Computed values

* CrW(001) surface (space group #74), 8.5 Å film: PBEsol surface energy 3.41 J/m2
* Ruddlesden-Popper Sr2TiO4 (space group I4/mmm), W substituting for Ti, 1 in 9: LDA (remark: doubtful: it includes the strain energy of another functional's geometry) substitution energy 3.59 eV
* Al3As2BP2 (space group #160), neutral B vacancy defect (Vac_B), 32-atom cell, from the pure elements: r²SCAN (remark: doubtful) defect formation energy 1.02 eV
* In3N8Sc3Y2 (space group #35), N-site C (C_N) (next to 1 In, 3 Sc and 2 Y), 1 in 16: r²SCAN calculated widest gap near the Fermi level 0.718 eV, calculated gap between filled and empty levels 0.496 eV